Calculated properties

amorphous InGaZnO4 with 6.9 OH groups/nm², surface O atom (bonded to H and In, and to Zn of the adsorbate; donating an H bond to O; 2.1 Å below the adsorbate-free surface's top heavy atom) beside the adsorbed product of the step O-H* + O-ZnEt* → (O)2Zn* + C2H6 (earlier: ZnEt2 binds at O-H and loses Et as C2H6), θ = 0.86 nm⁻² by r²SCAN on r²SCAN+rVV10 geometries (remark: one small patch, and a learned potential made the glass; the surface is metastable, as it has a lower form; the product may have lower forms) → Bader charge of O (ground state) -1.32 e, Bader charge of O (with the core hole, counting its charge) -0.92 e
reaction 5 MoO2Br2(g) + 18 SiH3N(CH3)2(g) → Mo5Si3(s) + 18 CH3NCH2(g) + 5 SiBr2(g) + 10 SiO(g) + 36 H2(g) by CCSD(T) with measured sublimation enthalpies and rev-vdW-DF2's formation energy of the solid → reaction enthalpy at 298 K 30.69 eV
hydroxylated monoclinic HfO2(001) surface bearing 7.6 bridging OH per nm², reaction O-H* + O-BCl2* → (O)2BCl* + HCl (later ligand exchange; following O-H* + BCl3 → O-BCl2* + HCl; the grafted B is bonded to two O of the surface), simulation cell of area 1.06 nm² by r²SCAN+rVV10 (remark: the initial surface has a lower form; the saddle covers only part of the step) → zero-point correction to the activation barrier -0.01 eV
wurtzite AlN (space group P63mc), Zr on Al's site next to a vacancy of Al, charge 0, spin 1, about Cs symmetry, nucleus: Al with 4 N at 1.87 to 1.89 Å, 1.89 Å from the atom with the most spin, mean of 2 alike by DD-PBE0 on HSE06 geometries → quadrupole coupling eQVzz/h of ²⁷Al 4.09 MHz, net spin on the atom (in its Voronoi cell) 0.003 electrons
Zn2SnO4 (P4122):Ce_Zn 12.5%, 3.1×10²¹ cm⁻³, ordered array of neutral impurities, 4 nearest-neighbor O, pure host's r2SCAN lattice, spin-orbit coupling neglected by HSE06 on r²SCAN geometries (remark: this method missed its lab check) → Fermi level above the valence band edge 5.080 eV, rise of the absorption edge 1.853 eV, optical effective mass of the electrons 0.537 m_e, unscreened plasma energy 2.81 eV
formation of NiCl* and Cl* from NiCl2* on the Al/Ni-terminated NiAl(110) slab with Al preadsorbed at an areal density of 12.8 nm⁻², A = 0.94 nm² by rev-vdW-DF2 (remark: this method missed its lab check on clean surfaces' barriers; it may split as it lands) → activation barrier from the adsorbed reactant 0.62 eV
perovskite CaTiO3 with 4 Na for Ca and 4 Ta for Ti in 8 formula units, one quasi-random cell, stress-free, space group P1, pseudocubic axes a ≤ b ≤ c by DFT-PBEsol (remark: the same calculation in PBEsol on the r2SCAN+rVV10 structure missed its lab check) → optical permittivity along a 5.66, optical permittivity along b 5.59, optical permittivity along c 5.49
gallium zinc oxide (amorphous, 1 Ga per 5 Zn), Ga atom (bonded to 5 O; to 4 O without the defect; 3.81 Å from the defect) at an O vacancy (charge +2; the missing O was bonded to 1 Ga and 2 Zn; nearest metals Zn at 1.8 Å, Zn at 1.8 Å, Ga at 2.9 Å, Zn at 3.1 Å and Zn at 3.5 Å) by LAK on r²SCAN geometries (remark: such values missed their lab check; a learned potential made the glass; the sign means little, as η is near 1) → quadrupole coupling C_Q of ⁷¹Ga 11.8 MHz
Cu at the Σ = 9 (114)[1-10] symmetric tilt grain boundary in fcc Ir, 0.8 solute atoms/nm² by RPBE (remark: the same calculation in r2SCAN missed its lab check; a lower structure may exist) → segregation energy from its most stable site in bulk Ir (negative if bound) (most stable site) -0.44 eV
ferroelectric o-phase (Pca21) ZrO2 (001) layer between two grounded W (110) contacts, 8 cation planes thick, bcc W strained to fit the film, abrupt single-domain model, polarization counted from cubic fluorite, with 1/2 N added for each outermost cation at its top interface, at the top electrode by PBEsol on r²SCAN+rVV10 geometries (remark: the same calculation in r2SCAN+rVV10 missed its lab check; includes any change in the interface's bonding) → change in the electron barrier on polarization switching (pointing away from the electrode minus toward it) 0.00 eV
gallium zinc oxide (amorphous, 1 Ga per 2 Zn), Zn atom (bonded to 4 O; 3.25 Å from the defect) at an O vacancy holding one H (charge +1; as H on metal; the missing O was bonded to 1 Ga and 3 Zn; nearest metals Zn at 1.7 Å, Zn at 2.3 Å, Zn at 2.5 Å, Zn at 2.6 Å and Ga at 3.3 Å) by LAK on r²SCAN geometries (remark: such values missed their lab check; a learned potential made the glass; includes a lasting rearrangement of the glass) → quadrupole coupling C_Q of ⁶⁷Zn -14.1 MHz
carbon on the nitrogen site near the Al2O3/GaN(0001) interface, at a depth of 1.5 Å in GaN, measured from interface 1 between its Ga face (0001) and Al2O3 by HISS (remark: one site in one model; a metastable level in HSE06; includes a wider rearrangement of the stack; its depth differs with its charge; the same calculation in HSE06 missed its lab check) → transition level above valence band of GaN (+3/+2) 1.36 eV